Relaxed structures from a DFT study of the aqueous equilibrium [Zr(OH)2(H2O)6]²⁺ + C10H16N2O8 ⇌ [Zr(C10H14N2O8)(H2O)2]²⁺ + 6 H2O; ligand, in any protonation state: ethylenediaminetetraacetate

They can include metastable forms and fragments. Learned potentials proposed many of the starting structures.

A dissolved species (10 C, 20 H, 2 N, 11 O and 1 Zr atoms, charge +2, singlet), relaxed in B3LYP-D4 in a continuum of water:
44
pbc="F F F"
Zr 0.71 1.454 -2.02
O -1.25 1.509 -1.288
C -2.124 2.015 -0.476
O -3.253 2.359 -0.801
C -1.674 2.229 0.97
N -0.509 1.356 1.356
C 0.657 2.134 1.883
C 1.377 2.978 0.823
O 1.177 2.697 -0.428
O 2.136 3.855 1.212
C -0.937 0.206 2.248
C 0.009 -0.978 2.208
N -0.079 -1.777 0.918
C 1.272 -2.232 0.443
C 1.903 -1.129 -0.398
O 1.131 -0.119 -0.609
O 3.04 -1.253 -0.852
C -1.101 -2.86 0.948
C -1.607 -3.096 -0.463
O -1.357 -2.349 -1.391
O -2.364 -4.171 -0.543
H -2.506 2.047 1.658
H -1.379 3.283 1.068
H 1.395 1.427 2.284
H 0.305 2.775 2.7
H -0.994 0.591 3.274
H -1.946 -0.085 1.928
H 1.054 -0.673 2.334
H -0.237 -1.659 3.031
H 1.154 -3.119 -0.194
H 1.898 -2.5 1.303
H -0.675 -3.77 1.39
H -1.951 -2.532 1.564
O 0.002 -0.382 -3.08
O 2.831 0.958 -2.442
O 0.689 2.581 -3.579
H -0.504 -0.299 -3.906
H 3.257 1.05 -3.31
H 0.987 2.909 -4.437
H -0.173 0.918 0.487
H -0.388 -1.145 0.159
H -0.437 -1.07 -2.536
H 3.176 0.146 -1.989
H -2.715 -4.278 -1.45

A dissolved species (10 C, 22 H, 2 N, 12 O and 1 Zr atoms, charge +2, singlet), relaxed in B3LYP-D4 in a continuum of water:
47
pbc="F F F"
Zr -0.461 1.648 1.922
O 0.877 2.488 0.503
C 1.651 2.575 -0.521
O 2.494 3.455 -0.677
C 1.579 1.484 -1.595
N 0.289 0.72 -1.686
C -0.861 1.574 -2.144
C -1.721 2.001 -0.959
O -1.593 1.292 0.11
O -2.474 2.971 -1.065
C 0.452 -0.551 -2.492
C 1.152 -1.644 -1.71
N 0.247 -2.311 -0.686
C 0.953 -2.544 0.615
C 1.04 -1.263 1.436
O 0.275 -0.305 1.071
O 1.805 -1.249 2.413
C -0.397 -3.543 -1.228
C -1.718 -3.781 -0.518
O -2.262 -2.914 0.133
O -2.277 -4.97 -0.679
H 2.38 0.771 -1.36
H 1.778 1.918 -2.581
H -0.479 2.451 -2.68
H -1.49 0.992 -2.831
H 1.038 -0.307 -3.387
H -0.549 -0.872 -2.806
H 2.037 -1.274 -1.181
H 1.492 -2.424 -2.401
H 0.379 -3.272 1.205
H 1.947 -2.961 0.413
H 0.293 -4.392 -1.13
H -0.617 -3.386 -2.294
O -0.227 3.137 3.624
O 1.386 1.197 3.121
O -1.68 0.57 2.969
O -1.785 3.471 1.585
H 0.04 0.419 -0.723
H -0.54 -1.68 -0.447
H -1.726 -5.589 -1.193
H 0.297 2.837 4.386
H -0.998 3.61 3.981
H 1.698 0.25 2.969
H 2.147 1.782 2.972
H -2.17 -0.255 3.077
H -1.45 4.367 1.755
H -2.25 3.503 0.716

A dissolved species (10 C, 18 H, 2 N, 10 O and 1 Zr atoms, charge +2, singlet), relaxed in B3LYP-D4 in a continuum of water:
41
pbc="F F F"
Zr 0.389 0.944 -0.587
O -0.67 1.215 1.341
C -0.272 0.732 2.413
O -0.83 0.993 3.551
C 0.929 -0.157 2.442
N 1.228 -0.673 1.083
C 2.695 -0.735 0.888
C 3.228 0.641 0.514
O 2.325 1.44 0.001
O 4.405 0.942 0.645
C 0.587 -2.004 0.871
C -0.903 -1.856 0.652
N -1.198 -0.968 -0.515
C -0.996 -1.702 -1.796
C 0.437 -1.606 -2.286
O 0.911 -2.407 -3.076
O 1.084 -0.566 -1.827
C -2.584 -0.461 -0.443
C -2.664 0.849 -1.168
O -1.642 1.525 -1.362
O -3.844 1.235 -1.538
H 0.799 -0.968 3.174
H 1.755 0.476 2.805
H 2.915 -1.401 0.041
H 3.212 -1.13 1.775
H 1.074 -2.484 0.015
H 0.765 -2.65 1.745
H -1.351 -2.848 0.487
H -1.394 -1.433 1.537
H -1.308 -2.752 -1.702
H -1.611 -1.241 -2.584
H -3.321 -1.178 -0.836
H -2.854 -0.247 0.602
O 0.9 1.93 -2.557
O 0.262 3.219 -0.305
H -1.573 1.626 3.453
H -3.82 2.123 -1.953
H 1.52 1.481 -3.156
H 1.11 2.879 -2.57
H -0.602 3.605 -0.079
H 0.907 3.612 0.307

A dissolved species (10 C, 20 H, 2 N, 11 O and 1 Zr atoms, charge +2, singlet), relaxed in B3LYP-D4 in a continuum of water:
44
pbc="F F F"
Zr 0.7 -0.639 0.556
O 0.388 0.58 2.504
C -0.553 1.356 2.665
O -0.736 2.039 3.762
C -1.541 1.62 1.571
N -1.538 0.531 0.565
C -2.536 -0.51 0.932
C -1.965 -1.549 1.879
O -0.681 -1.687 1.816
O -2.696 -2.226 2.599
C -1.878 1.101 -0.772
C -1.434 0.18 -1.878
N 0.038 -0.075 -1.848
C 0.305 -1.267 -2.678
C 0.063 -2.522 -1.856
O 0.121 -2.343 -0.57
O -0.13 -3.612 -2.386
C 0.794 1.102 -2.309
C 1.146 1.96 -1.136
O 1.108 1.5 0.014
O 1.516 3.175 -1.394
H -2.544 1.798 1.986
H -1.209 2.559 1.103
H -2.824 -1.065 0.028
H -3.445 -0.053 1.348
H -2.965 1.268 -0.845
H -1.409 2.088 -0.862
H -1.941 -0.79 -1.795
H -1.71 0.608 -2.854
H -0.315 -1.277 -3.586
H 1.358 -1.281 -2.99
H 0.254 1.687 -3.07
H 1.753 0.789 -2.751
O 1.789 -2.26 1.742
O 2.535 -1.044 -0.775
O 2.755 0.15 1.487
H 3.33 -0.676 -0.351
H 2.598 -2.656 1.376
H 2.781 1.112 1.626
H -0.022 1.869 4.409
H 2.762 -1.951 -1.039
H 1.21 -2.991 2.018
H 1.782 3.654 -0.582
H 2.983 -0.252 2.342

A dissolved species with 12 outer waters (10 C, 42 H, 2 N, 22 O and 1 Zr atoms, charge +2, singlet), relaxed in B3LYP-D4 in a continuum of water:
77
pbc="F F F"
Zr 0.613 -0.409 0.23
O -0.782 -0.238 1.895
C -0.523 -0.57 3.073
O -1.262 -0.221 4.054
C 0.726 -1.358 3.346
N 1.285 -1.919 2.088
C 2.766 -1.921 2.149
C 3.314 -0.576 1.705
O 2.508 0.139 1
O 4.47 -0.223 1.969
C 0.762 -3.292 1.83
C -0.68 -3.263 1.368
N -0.859 -2.435 0.139
C -0.424 -3.174 -1.074
C 1.062 -3.016 -1.335
O 1.691 -3.826 -2.007
O 1.58 -1.93 -0.837
C -2.267 -2.009 -0.001
C -2.326 -0.664 -0.668
O -1.269 -0.015 -0.829
O -3.472 -0.205 -1.002
H 0.538 -2.14 4.098
H 1.437 -0.645 3.79
H 3.152 -2.661 1.434
H 3.141 -2.192 3.146
H 1.408 -3.762 1.08
H 0.835 -3.899 2.746
H -1.018 -4.294 1.177
H -1.331 -2.86 2.152
H -0.702 -4.236 -1.014
H -0.924 -2.746 -1.957
H -2.88 -2.741 -0.55
H -2.724 -1.882 0.991
O 1.318 0.679 -1.597
O 0.382 1.765 0.724
H -2.039 0.439 3.722
H -3.387 0.822 -1.299
H 1.755 0.169 -2.354
H 1.864 1.488 -1.399
H -0.532 2.169 0.806
H 1.011 2.404 0.316
O 4.841 2.247 0.601
H 4.747 1.412 1.114
H 5.165 2.9 1.24
O -3.128 2.194 -1.542
H -3.853 2.711 -1.983
H -2.324 2.232 -2.119
O -2.088 2.659 1.029
H -2.537 2.545 0.161
H -2.139 3.625 1.236
O 2.485 2.869 -0.629
H 3.351 2.692 -0.173
H 2.597 3.69 -1.129
O -1.923 -0.344 -4.131
H -1.565 0.508 -3.788
H -2.385 -0.113 -4.951
O 2.342 -0.577 -3.636
H 3.011 -1.219 -3.353
H 1.593 -1.124 -3.995
O -0.832 1.946 -3.002
H -0.097 1.553 -2.48
H -0.425 2.602 -3.587
O -5.1 3.615 -2.721
H -5.44 4.324 -2.152
H -5.881 3.08 -2.937
O -3.01 1.377 3.26
H -2.713 1.805 2.411
H -3.846 0.93 3.052
O -2.167 5.299 1.726
H -3.044 5.709 1.652
H -1.588 5.864 1.191
O 6.13 -1.776 3.593
H 5.535 -1.262 3.003
H 6.344 -2.575 3.088
O 0.225 -1.959 -4.605
H -0.578 -1.405 -4.429
H 0.077 -2.784 -4.118

A dissolved species with 12 outer waters (10 C, 42 H, 2 N, 22 O and 1 Zr atoms, charge +2, singlet), relaxed in B3LYP-D4 in a continuum of water:
77
pbc="F F F"
Zr -0.042 -0.699 0.215
O -1.144 -0.291 2.068
C -0.847 -0.736 3.202
O -1.471 -0.405 4.262
C 0.327 -1.66 3.328
N 0.658 -2.276 2.021
C 2.124 -2.421 1.893
C 2.728 -1.089 1.475
O 1.895 -0.269 0.914
O 3.924 -0.834 1.623
C -0.051 -3.575 1.857
C -1.527 -3.356 1.583
N -1.75 -2.52 0.368
C -1.572 -3.33 -0.866
C -0.121 -3.37 -1.308
O 0.304 -4.243 -2.058
O 0.598 -2.38 -0.87
C -3.094 -1.906 0.385
C -3.067 -0.627 -0.407
O -1.964 -0.128 -0.721
O -4.182 -0.073 -0.7
H 0.15 -2.416 4.108
H 1.16 -1.027 3.672
H 2.346 -3.137 1.09
H 2.589 -2.79 2.819
H 0.431 -4.128 1.044
H 0.059 -4.184 2.768
H -2.024 -4.332 1.462
H -2.013 -2.863 2.433
H -1.968 -4.347 -0.733
H -2.125 -2.863 -1.695
H -3.876 -2.582 0.007
H -3.366 -1.629 1.414
O 0.715 0.106 -1.685
O -0.191 1.562 0.392
H -2.233 0.35 4.086
H -4.035 0.882 -1.153
H 0.93 -0.494 -2.461
H 1.353 0.87 -1.675
H -0.463 2.053 -0.434
H 0.574 2.056 0.801
O 2.45 2.151 -1.614
H 1.954 2.912 -1.273
H 3.139 1.971 -0.929
O -3.829 2.164 -1.759
H -4.323 2.865 -1.304
H -2.873 2.438 -1.726
O 1.166 -1.426 -3.774
H 1.412 -2.325 -3.507
H 1.921 -1.085 -4.318
O 2.441 2.221 -4.323
H 2.848 3.018 -4.695
H 2.598 2.264 -3.347
O -2.66 2.443 1.522
H -1.798 2.09 1.212
H -3.291 2.184 0.832
O -3.206 1.306 3.867
H -3.165 2.006 4.538
H -3.023 1.751 2.987
O 3.13 -0.259 -5.257
H 2.978 0.668 -4.951
H 4.03 -0.476 -4.969
O -0.322 2.096 -4.163
H -0.722 2.62 -4.874
H 0.653 2.184 -4.294
O -1.182 2.857 -1.729
H -1.07 3.818 -1.669
H -0.831 2.602 -2.627
O 1.827 2.844 1.578
H 2.704 2.517 1.259
H 1.848 3.807 1.476
O 4.127 1.733 0.526
H 4.171 0.823 0.907
H 5.014 2.113 0.612
O 0.929 1.962 4.072
H -0.036 1.971 3.989
H 1.255 2.274 3.199
